| Compound | Case | Functional | Remark | Static dielectric constant perpendicular to c at fixed strain | κ_33 (static, fixed strain) |
|---|---|---|---|---|---|
| cation-deficient wurtzite ZnO with 2.08% of cation sites vacant to compensate Sn on 2.08% of cation sites | zero pressure, one Zn46SnO48 SQS | HSE06 | not checked against measurements | 8.28 | 9.40 |
| wurtzite ZnO with Ca on 25% of the cation sites | (0001) film at +3% biaxial strain, one quasi-random Zn36Ca12O48 cell | r2SCAN | not checked against measurements | 9.25 | 11.52 |